r2SCAN run on In₁₄O₂₄TcZn in P1̄ finished: ρ_calc = 6.95 g/cm³, ΔE vs. competing phases = 19 meV atom⁻¹, E_coh = 4.54 eV/atom
r²SCAN+rVV10 run on BeHg₄Se₈Zn₃ in P1 finished: ρ_calc = 6.93 g/cm³, ΔE vs. competing phases = 26 meV atom⁻¹, E_coh = 2.62 eV/atom
r2SCAN run on Ti3O in Pmma finished: ρ_calc = 4.96 g/cm³, ΔE vs. competing phases = -24 meV atom⁻¹, E_coh = 5.76 eV/atom, DOS at EF = 0.25 per eV per atom
r²SCAN+U+rVV10 run on Cu5ZnRuV6O23 in P21 finished: ρ_calc = 4.64 g/cm³, ΔE vs. competing phases = 117 meV atom⁻¹
r2SCAN run on CoNi₃Pt₂ in C2/m finished: ρ_calc = 13.85 g/cm³, DOS at EF = 0.833 per eV per atom
r2SCAN run on Al₃BaGe in P4/mmm finished: ρ_calc = 4.09 g/cm³, ΔE vs. competing phases = 48 meV atom⁻¹, E_coh = 3.68 eV/atom, DOS at EF = 0.28 per eV per atom
r2SCAN run on Cs₃N₁₆Ti₁₂ in R3̄m finished: ρ_calc = 5.12 g/cm³, ΔE vs. competing phases = 38 meV atom⁻¹, E_coh = 5.88 eV/atom, DOS at EF = 0.25 per eV per atom
r2SCAN run on O₆₄PbSn₈Zr₂₃ in P4̄2m finished: ρ_calc = 6.55 g/cm³, ΔE vs. competing phases = 52 meV atom⁻¹, E_coh = 6.67 eV/atom
r2SCAN run on dinickel nitride (Ni₂N) in P4₂/mnm finished: ρ_calc = 7.61 g/cm³, ΔE vs. competing phases = 222 meV atom⁻¹, E_coh = 4.48 eV/atom, DOS at EF = 1.00 per eV per atom
r²SCAN+rVV10 run on Bi₃Ra₄ in I4̄3d finished: ρ_calc = 7.86 g/cm³, ΔE vs. competing phases = 21 meV atom⁻¹, E_coh = 3.08 eV/atom, DOS at EF = 1.22 per eV per atom
r2SCAN run on BaO₄Ru in P2₁/c finished: ρ_calc = 4.85 g/cm³, ΔE vs. competing phases = 2 meV atom⁻¹, E_coh = 5.09 eV/atom
r2SCAN run on ScNi4In in F-43m finished: ρ_calc = 8.21 g/cm³, ΔE vs. competing phases = -54 meV atom⁻¹, E_coh = 4.57 eV/atom, DOS at EF = 0.74 per eV per atom
r²SCAN+rVV10 run on tellurium (Te) in R3̄m finished: ρ_calc = 6.66 g/cm³, E_coh = 2.43 eV/atom, DOS at EF = 0.539 per eV per atom [expt.: Te (P3121): cohesive energy 197 kJ/mol (atomisation energy); Te (amorphous): density 6 g/cm³ (293 K)]
r2SCAN run on La2CuCoO6 in P21/c finished: ρ_calc = 7.16 g/cm³, ΔE vs. competing phases = -7 meV atom⁻¹, E_coh = 5.76 eV/atom
r2SCAN run on B₆Co₁₂La in R3̄m finished: ρ_calc = 7.97 g/cm³, ΔE vs. competing phases = -2 meV atom⁻¹, E_coh = 5.39 eV/atom, DOS at EF = 0.53 per eV per atom
r²SCAN+rVV10 run on Nd₂PRbTe₂ in P3̄m1 finished: ρ_calc = 5.45 g/cm³, ΔE vs. competing phases = 46 meV atom⁻¹
r²SCAN+rVV10 run on Cs₄MgO₃ in P1̄ finished: ρ_calc = 4.80 g/cm³, ΔE vs. competing phases = 49 meV atom⁻¹, E_coh = 3.28 eV/atom
r²SCANh run on Ca7AgZn8O16 in Pmn21 finished: ρ_calc = 5.14 g/cm³, ΔE vs. competing phases = 60 meV atom⁻¹
r2SCAN run on AsBa in P6̄2m finished: ρ_calc = 4.85 g/cm³, ΔE vs. competing phases = -11 meV atom⁻¹, E_coh = 3.75 eV/atom
r2SCAN run on BeO₂Zn in Pmc2₁ finished: ρ_calc = 4.85 g/cm³, ΔE vs. competing phases = 59 meV atom⁻¹, E_coh = 4.96 eV/atom
r²SCAN+rVV10 run on GeNa₄Te₄ in P4̄2₁c finished: ρ_calc = 3.93 g/cm³, ΔE vs. competing phases = 14 meV atom⁻¹, E_coh = 2.85 eV/atom
r2SCAN run on Ni₄O₃ in Pm3̄m finished: ρ_calc = 6.89 g/cm³, ΔE vs. competing phases = 170 meV atom⁻¹, E_coh = 4.71 eV/atom, DOS at EF = 0.11 per eV per atom
r²SCAN+rVV10 run on tin sesquiselenide (Sn₂Se₃) in R3̄m finished: ρ_calc = 5.84 g/cm³, ΔE vs. competing phases = 30 meV atom⁻¹, E_coh = 3.43 eV/atom, DOS at EF = 0.16 per eV per atom
r2SCAN run on BaGeO3 in P212121 finished: ρ_calc = 5.02 g/cm³, ΔE vs. competing phases = 15 meV atom⁻¹, E_coh = 5.37 eV/atom [expt.: BaGeO3 (hexagonal): density 4.73 g/cm³]
r²SCAN+U run on NaGdZn6Ni12O32 in P1 finished: ρ_calc = 5.72 g/cm³, ΔE vs. competing phases = 96 meV atom⁻¹
r2SCAN run on Be₃O₄Sr in P6̄2c finished: ρ_calc = 3.64 g/cm³, ΔE vs. competing phases = -11 meV atom⁻¹, E_coh = 6.04 eV/atom
r²SCAN+rVV10 run on B₃ClN₄SSr₃ in Cmc2₁ finished: ρ_calc = 3.31 g/cm³, ΔE vs. competing phases = 169 meV atom⁻¹, E_coh = 5.62 eV/atom, DOS at EF = 0.11 per eV per atom
r2SCAN run on CoPdPt₂ in P4/mmm finished: ρ_calc = 16.02 g/cm³, ΔE vs. competing phases = 37 meV atom⁻¹, E_coh = 5.14 eV/atom, DOS at EF = 0.95 per eV per atom
r2SCAN run on Hf₂Lu₃N₅ in R3̄m finished: ρ_calc = 12.69 g/cm³, ΔE vs. competing phases = 4 meV atom⁻¹, E_coh = 7.01 eV/atom, DOS at EF = 0.18 per eV per atom
r2SCAN run on Bi₃O₁₁Rh₃ in Pn3̄ finished: ρ_calc = 9.13 g/cm³, ΔE vs. competing phases = -13 meV atom⁻¹, E_coh = 4.31 eV/atom, DOS at EF = 0.18 per eV per atom
r2SCAN run on Li₂Pd₂Y in P4/mmm finished: ρ_calc = 5.92 g/cm³, ΔE vs. competing phases = 18 meV atom⁻¹, E_coh = 3.66 eV/atom, DOS at EF = 0.36 per eV per atom
OFR2 run on C49 hafnium disilicide in Cmcm finished: ρ_calc = 8.07 g/cm³, DOS at EF = 0.22 per eV per atom [expt.: density 7.97 g/cm³ (C49)]